{"compound": "underdense amorphous InGaZnO4 of density 5.53 g/cm³", "system": "Ga atom (bonded to 4 O; 3.42 Å from the defect) (the higher in coupling of 2 such) at interstitial H (charge +1; as a hydroxyl; nearest metals Ga at 2.3 Å, Zn at 2.6 Å, Zn at 2.7 Å, Ga at 2.9 Å and In at 3.1 Å)", "method": "HSE06 on r2SCAN geometries", "remark": "such values missed their lab check; a learned potential made the glass", "⁷¹Ga quadrupole coupling constant (C_Q) [MHz]": 23.0}
{"compound": "amorphous InGaO_x (In/Ga = 1/2)", "system": "Ga atom (neighbours O at 1.89, 1.93, 1.94, 1.97 and 2.22 Å; nearest metal In at 2.99 Å; 2.28 Å from the defect) at interstitial H (charge +1; as a hydroxyl; nearest metals Ga at 2.3 Å, In at 2.5 Å, In at 2.5 Å, Ga at 2.7 Å and Ga at 2.9 Å)", "method": "HSE06 on r2SCAN geometries", "remark": "such values missed their lab check; a learned potential made the glass", "⁷¹Ga quadrupole coupling constant (C_Q) [MHz]": 29.6, "quadrupole asymmetry parameter η": 0.54}
{"compound": "amorphous phase of In-Ga-Zn-O with 2:1:3 cation stoichiometry", "system": "Ga atom (bonded to 5 O; 3.79 Å from the defect) at an O vacancy holding two H (charge 0; as two H on metals; the missing O was bonded to 1 In, 1 Ga and 2 Zn; nearest metals Ga at 1.9 Å, Zn at 2.1 Å, Zn at 2.1 Å, In at 2.4 Å and Zn at 3.3 Å)", "method": "LAK on r2SCAN geometries", "remark": "such values missed their lab check; a learned potential made the glass", "⁷¹Ga quadrupole coupling constant (C_Q) [MHz]": 5.6}
{"compound": "amorphous GaZnO_x (Ga/Zn = 5/1)", "system": "Ga atom (bonded to 4 O; 3.54 Å from the defect) at an O vacancy holding one H (charge +1; as H on metal; the missing O was bonded to 3 Ga; nearest metals Ga at 1.7 Å, Ga at 1.8 Å, Ga at 2.2 Å, Ga at 3.5 Å and Ga at 3.5 Å)", "method": "HSE06 on r2SCAN geometries", "remark": "such values missed their lab check; a learned potential made the glass", "⁷¹Ga quadrupole coupling constant (C_Q) [MHz]": -19.9}
{"compound": "amorphous In-Ga-Zn oxide (In:Ga:Zn = 1:3:2)", "system": "Ga atom (bonded to 4 O at 1.83 to 1.91 Å), defect-free, quenched sample 5", "method": "LAK on r2SCAN geometries", "remark": "such values missed their lab check; a learned potential made the glass; the sign means little, as η is near 1", "⁷¹Ga quadrupole coupling constant (C_Q) [MHz]": -11.3}
{"compound": "amorphous In-Ga-Zn oxide (In:Ga:Zn = 3:1:2)", "system": "Ga atom (bonded to 5 O; 3.19 Å from the defect) at interstitial H (charge -1; as H on metal; nearest metals In at 1.7 Å, Ga at 1.9 Å, Zn at 2.9 Å, Ga at 3.0 Å and Ga at 3.2 Å)", "method": "LAK on r2SCAN geometries", "remark": "such values missed their lab check; a learned potential made the glass; usually not the lowest form at this charge", "⁷¹Ga quadrupole coupling constant (C_Q) [MHz]": -17.7}
{"compound": "non-crystalline Ga2O3", "system": "Ga atom (bonded to 5 O; to 4 O without the defect; 3.90 Å from the defect) at an O vacancy (charge 0; the missing O was bonded to 3 Ga; nearest metals Ga at 1.6 Å, Ga at 1.6 Å, Ga at 1.9 Å, Ga at 3.4 Å and Ga at 3.5 Å)", "method": "LAK on r2SCAN geometries", "remark": "such values missed their lab check; a learned potential made the glass; the sign means little, as η is near 1", "⁷¹Ga quadrupole coupling constant (C_Q) [MHz]": 20.7}
{"compound": "amorphous phase of In-Ga-Zn-O with 1:2:1 cation stoichiometry", "system": "Ga atom (with a share of the trapped electrons; neighbours O at 1.84, 1.90 and 1.92 Å; nearest metal In at 2.67 Å; 1.55 Å from the defect) at an O vacancy holding one H (charge -1; as H on metal; the missing O was bonded to 2 In and 1 Ga; nearest metals Ga at 1.6 Å, In at 1.9 Å, In at 2.3 Å, In at 3.2 Å and Zn at 3.3 Å)", "method": "LAK on r2SCAN geometries", "remark": "such values missed their lab check; a learned potential made the glass; metals trap two of the electrons, and in HSE06 such forms are almost never as stable as charge +1", "⁷¹Ga quadrupole coupling constant (C_Q) [MHz]": 19.0, "quadrupole asymmetry parameter η": 0.37}